Crystal & Space group & Method & Result \\
\hline
La4AsP2N & #63 & r2SCAN+rVV10 & a-axis electron effective mass 0.15 m0; electron mass parallel to the b-axis 0.53 m0; effective mass of electrons along the crystallographic c axis 1.7 m0 \\
LaYSb (lanthanum yttrium antimonide) & #129 & r2SCAN+rVV10 & closest Y–Y contact distance 3.24 Å; shortest Y–Sb distance 3.26 Å; shortest La–Sb distance 3.35 Å \\